Computed values

PbCdTe$_{2}$ in P3m1, no. 156 by r²SCAN -> volume 40.9 Å³ per atom
Ni2GaBi in Pmn21, -0.75% uniaxial strain along [001] by GGA-PBE -> longest distance from Bi to its first shell of neighbours 3.435 Å, mean transverse strain 0.302 %
NbMoRu$_{6}$ in P4/mmm, no. 123, +3% biaxial strain in the (001) plane by r²SCAN -> lattice constant a 3.969 Å, lattice constant c 7.458 Å, density 11.24 g/cm³, mean distance to the nearest neighbour 2.707 Å, shortest distance from Ru to its first shell of neighbours 2.691 Å, longest distance from Ru to its first shell of neighbours 2.806 Å
ScInGaN3 in P3m1, -2.4% biaxial strain in the (10-10) plane by GGA-PBEsol -> mean electron mass 0.40 electron masses